Computed values

Within GGA-PBEsol, the Fe_Zr defect in reidite (zirconium(IV) silicate) (1 in 8) (remark: doubtful: the moment doesn't fit the electron count, so bands are partly filled on this k-mesh) is found to have a total magnetization of the cell of 4.216 μB and a largest atomic spin magnetic moment of 3.604 μB.